Calculated properties

Ba2Co2As2Cl (I4/mmm) by r²SCAN+rVV10 => density 6.04 g cm⁻³, E_compound − E_competing phases 109 meV atom⁻¹, atomisation energy per atom 4.27 eV per atom, D(EF) 0.72 per eV per atom
K2RhF6 (P-3m1) by DFT-r2SCAN => calculated band-gap energy 0.42 eV
Na3VO4 (Pmn21) by DFT-r2SCAN => calculated minimum direct band gap 4.55 eV
LiAgCoF6 (Pc) by DFT-r2SCAN => magnetic moment 0.00 Bohr magnetons per atom